Calculated properties

[PBE] Be2Mn (P63/mmc), -0.8% biaxial strain in the (0001) plane: density of states within about 0.4 eV of the Fermi level = 0.654 states/eV per atom, energy relative to the unstrained cell = 1.637 meV/atom, mean in-plane stress, positive in tension = -3.793 GPa
[r2SCAN+SOC] Zr3Mo2AlN6 (P3m1, no. 156), uniaxial [0001] strain of -1.5%: density of states within about 0.4 eV of the Fermi level = 0.351 states/eV per atom
[r2SCAN] Li3Ni3TeO8 (R-3m, no. 166), biaxially strained by -2.4% in the (0001) plane: density of states within about 0.4 eV of the Fermi level = 0.197 states/eV per atom, spin polarisation near the Fermi level = 95.09 %, largest spin moment on one atom = 1.416 μB
[PBEsol] Ba3HfNb2O9 (P4/mmm, no. 123): density of states within about 0.4 eV of the Fermi level = 0.170 states/eV per atom
[PBEsol] Fe2AsBr (P-6m2), spins alternating (10-10) planes: density of states within about 0.4 eV of the Fermi level = 0.681 states/eV per atom, largest spin moment on one atom = 2.445 μB, energy relative to the ferromagnetic start = -132.7 meV per Fe atom
[PBE] FePt2Ni (Cmmm, no. 65), biaxially strained by +1% in the (001) plane: density of states within about 0.4 eV of the Fermi level = 1.138 states/eV per atom, largest spin moment on one atom = 3.080 μB
[r2SCAN] In3Ag5O4 (C2/m) (remark: doubtful: it relaxed to a cell whose proportions differ from the given one's by over 8%): density of states within about 0.4 eV of the Fermi level = 0.249 states/eV per atom
[r2SCAN] CdCo2O3 (Cm, no. 8): density of states within about 0.4 eV of the Fermi level = 0.101 states/eV per atom, spin polarisation near the Fermi level = -75.15 %, largest spin moment on one atom = 2.646 μB
[r2SCAN] K4CrPtF12 (R-3m, no. 166), biaxially strained by +1.5% in the (0001) plane (remark: doubtful): density of states within about 0.4 eV of the Fermi level = 0.209 states/eV per atom, spin polarisation near the Fermi level = 89.73 %
[LDA] TaCo4Al (P-3m1, no. 164), FM: density of states within about 0.4 eV of the Fermi level = 1.280 states/eV per atom, spin polarisation near the Fermi level = -12.18 %, largest spin moment on one atom = 0.841 μB
[PBE+D3(BJ)] Mo3ReS7Te (Cm, no. 8), biaxially strained by +1.5% in the (100) plane: density of states within about 0.4 eV of the Fermi level = 0.248 states/eV per atom, energy relative to the unstrained cell = 5.201 meV/atom, mean in-plane stress, positive in tension = 3.046 GPa
[LDA (VWN)] Ru3Cu2NiAl6 (Cmmm, no. 65): density of states within about 0.4 eV of the Fermi level = 0.301 states/eV per atom